Computed values

r2SCAN run on HfCo4Zn in F-43m finished: wavelength of the reflectance dip = 480 nm, dip reflectivity R_dip = 50 %
r2SCAN run on Ni2AgZn3 in P4/mmm finished: wavelength of the reflectance dip = 460 nm, dip reflectivity R_dip = 39 %
r2SCAN+rVV10 run on NbPtTe5 in Cmcm finished: wavelength of the reflectance dip = 460 nm, dip reflectivity R_dip = 42 %
r2SCAN run on ScMgIrCu in F-43m finished: wavelength of the reflectance dip = 460 nm, dip reflectivity R_dip = 42 %
r2SCAN+rVV10 run on Ge2Te3 in R-3m finished: wavelength of the reflectance dip = 560 nm, dip reflectivity R_dip = 41 %
r2SCAN run on Ti4CuZn3 in P4/mmm finished: wavelength of the reflectance dip = 540 nm, dip reflectivity R_dip = 48 %
r2SCAN run on Sr2Ag3ZnGe4 in P-4m2 finished: wavelength of the reflectance dip = 560 nm, dip reflectivity R_dip = 36 %
r2SCAN run on Hf2In in P63/mmc finished: wavelength of the reflectance dip = 460 nm, dip reflectivity R_dip = 45 %
r2SCAN run on RhIrP in F-43m finished: wavelength of the reflectance dip = 660 nm, dip reflectivity R_dip = 44 %
r2SCAN run on BaAg4Al6 in P-6m2 finished: wavelength of the reflectance dip = 460 nm, dip reflectivity R_dip = 62 %
r2SCAN run on Mg2Au4ZnIn in R-3m finished: wavelength of the reflectance dip = 710 nm, dip reflectivity R_dip = 75 %
r2SCAN run on SrMg2Pt4Ge4 in I-42m finished: wavelength of the reflectance dip = 430 nm, dip reflectivity R_dip = 41 %